Calculated properties

## trigonal C$_{3}$Ge$_{3}$HfSi$_{5}$ (P3m1)
r2SCAN meta-GGA results
volumetric mass density: 5.223 g cm⁻³
mean nearest-neighbour (NN) spacing: 2.092 Å
a-axis length: 3.074 Å
lattice constant c: 22.25 Å
mean bond length between the Hf site and its 10 nearest neighbours: 2.964 Å

## orthorhombic Mg$_{2}$MoO$_{5}$ (magnesium molybdenum oxide) (Cmcm), at 5 GPa
vdW-DF results
calculated lowest direct bandgap: 2.088 eV

## tetragonal CdGeRb$_{2}$Se$_{4}$ (I$\bar{4}$), I$\bar{4}$ ordered phase, 100% dissimilar pairs
GGA-PBEsol results
average volume per atom: 31.5 Å^3/atom

## trigonal PdRuF$_{6}$ (palladium ruthenium fluoride) (P312)
r2SCAN meta-GGA results
ΔE$_{f}$: -1.76 eV per atom

## orthorhombic C$_{14}$H$_{8}$Se$_{2}$ (Pbca), at 4 GPa
HSE06+D3 results
distance from selenium to the furthest atom in its first coordination sphere: 1.870 Å
volume change: -19.46 %

## orthorhombic WB$_{4}$ (tungsten boride) (Immm), under +3.38% shear between [100] and [010]
WC results
D(E) averaged from about 0.2 eV below to about 0.2 eV above E$_{F}$: 0.085 states/eV per atom

## tetragonal Cr$_{3}$Hf$_{4}$ intermetallic (I4/mmm)
r2SCAN meta-GGA results
volumetric mass density: 11.78 g cm⁻³
mean nearest-neighbour (NN) spacing: 2.736 Å
a-axis length: 3.082 Å
lattice constant c: 25.82 Å
mean bond length between the Hf site and its 14 nearest neighbours: 3.108 Å

## BaTa2S6 (C2/m), +1% biaxial strain in the (100) plane
HSE06 hybrid DFT results
conduction-band effective mass: 0.74 mₑ